We ran rev-vdW-DF2 on CoH(PF3)4* + H* → Co(PF3)4* + H2* on CoAl(110) (Al/Co termination) (remark: this method missed its lab check; only an estimate, as no saddle converged) and found that its activation energy relative to the separately adsorbed reactants is 0.68 eV.

When the reaction Sc(MeCp)2* + H* → Sc(MeCp)* + MeCpH* on Al/Sc-terminated Al3Sc(111) (MeCpH: 1-methylcyclopentadiene) is calculated with r2SCAN+rVV10//rev-vdW-DF2 (remark: the same calculation in rev-vdW-DF2 missed its lab check; the surface itself rearranges; only an estimate, as no saddle converged), the activation energy relative to the separately adsorbed reactants is 1.59 eV.

We ran rev-vdW-DF2 on the surface step NH3* + Cl* → NH2* + HCl* on the (111) face of copper (remark: this method missed its lab check; the top lies below the separated reactants or products) and found that its activation energy relative to the separately adsorbed reactants is 1.63 eV.

We ran r2SCAN+rVV10//rev-vdW-DF2 on the reaction WCl* + H* → W* + HCl* on Si-terminated tetragonal WSi2(112) (remark: the same calculation in rev-vdW-DF2 missed its lab check; only an estimate, as no saddle converged; the top lies below the separated reactants or products) and found that its activation energy relative to the separately adsorbed reactants is 3.07 eV.

We ran optB88-vdW//rev-vdW-DF2 on the surface step C2H2* + O* → CHC* + OH* on the (10-11) face of ruthenium (remark: the same calculation in rev-vdW-DF2 missed its lab check) and found that its activation energy relative to the separately adsorbed reactants is 1.32 eV.

We ran RPBE//rev-vdW-DF2 on the surface step N2H4* + F* → NH2NH* + HF* on the (110) face of tungsten (remark: a lower minimum lies just before the saddle) and found that its activation energy relative to the separately adsorbed reactants is 0.68 eV.

We ran RPBE//rev-vdW-DF2 on the surface step Pt(CH3)2* + H* → Pt(CH3)* + CH4* on the (111) face of platinum and found that its activation energy relative to the separately adsorbed reactants is 0.84 eV.

When the surface step MoO2Br2* + Al* → MoO2Br* + AlBr* on the (110) face of molybdenum is calculated with rev-vdW-DF2 (remark: this method missed its lab check; close to its periodic image, so may depend on the cell's size), the activation energy relative to the separately adsorbed reactants is 0.90 eV.

When the reaction Ni(dmap)2* + H* → Ni(dmap)* + Hdmap* on Ni/Si-terminated NiSi(111) (Hdmap: 1-dimethylamino-2-propanol, dmap: 1-dimethylamino-2-propoxide) is calculated with RPBE//rev-vdW-DF2 (remark: the saddle is only one stage's, and another may be higher; DFT didn't follow the whole path), the activation energy relative to the separately adsorbed reactants is 1.01 eV.

We ran RPBE//rev-vdW-DF2 on the reaction Mo(NH)Cl* + H* → Mo(NH)* + HCl* on Mo/N-terminated β-Mo2N(001) (remark: the program warned about an electronic state; probably too high; only an estimate, as no saddle converged) and found that its activation energy relative to the separately adsorbed reactants is 2.89 eV.

We ran RPBE//rev-vdW-DF2 on the reaction Ir(Cp)* + O* → Ir* + cyclo[CH(O)CHCHCHCH]* on Ir(111) (remark: the saddle is only one stage's, and another may be higher; a much lower path may exist; DFT didn't follow the whole path) and found that its activation energy relative to the separately adsorbed reactants is 3.23 eV.

We ran RPBE//rev-vdW-DF2 on AlBr* + H* → Al* + HBr* on the Al-terminated Al3Ta(110) surface (remark: the surface itself rearranges; only an estimate, as no saddle converged) and found that its activation energy relative to the separately adsorbed reactants is 1.03 eV.

When the surface step CH3CO* + O* → CH2CO* + OH* on the (111) face of nickel is calculated with RPBE//rev-vdW-DF2 (remark: the barrier may be too low, as DFT didn't follow the whole path), the activation energy relative to the separately adsorbed reactants is 1.20 eV.

We ran r2SCAN+rVV10//rev-vdW-DF2 on the reaction RhH(CO)2* + H* → Rh(CO)2* + H2* on Rh(111) (remark: the same calculation in rev-vdW-DF2 missed its lab check; the barrier may be too low, as DFT didn't follow the whole path; the slab's lower magnetic state isn't used) and found that its activation energy relative to the separately adsorbed reactants is 1.36 eV.

When Hf(NH)Cl4* + H* → Hf(NH)Cl3* + HCl* on HfN(100) (Hf/N termination) is calculated with rev-vdW-DF2 (remark: this method missed its lab check; the program warned about an electronic state; only an estimate, as no saddle converged; a reactant or product has no intact minimum), the activation energy relative to the separately adsorbed reactants is 2.68 eV.

When NH3* + F* → NH2* + HF* on the Si-terminated (10-11) surface of hexagonal MoSi2 is calculated with rev-vdW-DF2 (remark: this method missed its lab check), the activation energy relative to the separately adsorbed reactants is 1.22 eV.

We ran RPBE//rev-vdW-DF2 on the reaction TiI4* + SiCl3* → TiI3* + SiCl3I* on Si-terminated TiSi(210) (axes b < c < a) (remark: close to its periodic image, so may depend on the cell's size; a lower path, on which other bonds change too, may exist; a much lower path may exist) and found that its activation energy relative to the separately adsorbed reactants is 2.15 eV.

We ran r2SCAN+rVV10//rev-vdW-DF2 on the surface reaction Ta(CH3O)2* + H* → Ta(CH3O)* + CH3OH* on the Si-terminated TaSi2(10-12) surface (remark: the same calculation in rev-vdW-DF2 missed its lab check; a lower path, on which other bonds change too, may exist) and found that its activation energy relative to the separately adsorbed reactants is 1.86 eV.

When the reaction NH3* + Cl* → NH2* + HCl* on Si-terminated CoSi2(111) is calculated with rev-vdW-DF2 (remark: this method missed its lab check; a lower minimum lies just before the saddle), the activation energy relative to the separately adsorbed reactants is 1.08 eV.

When CpTiCl3* + AlCl2* → CpTiCl2* + AlCl3* on the Al-terminated γ-TiAl(110) surface is calculated with optB88-vdW//rev-vdW-DF2 (remark: the same calculation in rev-vdW-DF2 missed its lab check; the program warned about an electronic state; the saddle is only one stage's, and another may be higher; a lower minimum lies just before the saddle; DFT didn't follow the whole path), the activation energy relative to the separately adsorbed reactants is 0.11 eV.

When the surface step CH3CHCH* + O* → CH3CHC* + OH* on the (0001) face of cobalt is calculated with RPBE//rev-vdW-DF2, the activation energy relative to the separately adsorbed reactants is 1.01 eV.

We ran RPBE//rev-vdW-DF2 on Al(CH3)2* + RuCl4* → Al(CH3)2Cl* + RuCl3* on RuAl(100) (Al termination) and found that its activation energy relative to the separately adsorbed reactants is 0.36 eV.

When the reaction TiBr* + H* → Ti* + HBr* on Si-terminated C49-TiSi2(021) (axes a < c < b) is calculated with rev-vdW-DF2 (remark: this method missed its lab check; only an estimate, as no saddle converged), the activation energy relative to the separately adsorbed reactants is 2.43 eV.

When the surface reaction NH2* + O* → NH* + OH* on the Si-terminated NiSi2(111) surface is calculated with RPBE//rev-vdW-DF2, the activation energy relative to the separately adsorbed reactants is 0.47 eV.

When the reaction Co(acac)* + H* → Co* + Hacac* on Co/Si-terminated CoSi(100) (Hacac: acetylacetone (enol), acac: acetylacetonate) is calculated with rev-vdW-DF2 (remark: this method missed its lab check; the saddle is only one stage's, and another may be higher; DFT didn't follow the whole path), the activation energy relative to the separately adsorbed reactants is 1.87 eV.

We ran RPBE//rev-vdW-DF2 on the formation of TaNI2* and HI* from TaNI3* and H* on the nitrogen-terminated (10-11) facet of ε-TaN (remark: the barrier may be too low, as DFT didn't follow the whole path; the saddle is mainly another motion than the bond's breaking) and found that its activation energy relative to the separately adsorbed reactants is 2.18 eV.

When the reaction Ni(CH2CHCH2)(Cp)* + H* → Ni(Cp)* + CH3CHCH2* on Al/Ni-terminated NiAl(110) is calculated with optB88-vdW//rev-vdW-DF2 (remark: the same calculation in rev-vdW-DF2 missed its lab check; the path may rise further; only an estimate, as no saddle converged), the activation energy relative to the separately adsorbed reactants is 0.77 eV.

We ran optB88-vdW//rev-vdW-DF2 on the reaction MoBr4* + H* → MoBr3* + HBr* on Si-terminated Mo3Si(110) (remark: the same calculation in rev-vdW-DF2 missed its lab check; probably too high; only an estimate, as no saddle converged) and found that its activation energy relative to the separately adsorbed reactants is 1.16 eV.

We ran rev-vdW-DF2 on the surface reaction Al(C2H5)2(ads) + CuCl(ads) → Al(C2H5)2Cl(ads) + Cu(ads) on Al-terminated θ-CuAl2(001) (remark: this method missed its lab check) and found that its activation energy relative to the separately adsorbed reactants is 0.43 eV.